DFT results

B1 silicon carbide / PBEsol / density of states within about 0.2 eV of the Fermi energy 0.138 states/eV per atom / energy difference ΔE with respect to the R3m phase 654.7 meV/atom
BiCuAg2 in Pmm2, #25 / PBEsol / density of states within about 0.2 eV of the Fermi energy 0.385 states/eV per atom
Sn2MgPb2Te5 in P4mm, #99 / r2SCAN (remark: doubtful) / density of states within about 0.2 eV of the Fermi energy 0.241 states/eV per atom
Nb3Ta2P5 in C2/m, #12 / PBEsol / density of states within about 0.2 eV of the Fermi energy 0.616 states/eV per atom